crystal, symmetry, method, remark, formation energy referenced to the Cm phases of BeMg2Te2Se and BeMg2SeS2 [meV/atom]
BeMg2SSeTe, #8, AM05, doubtful: it includes the strain energy of another functional's geometry, -16.69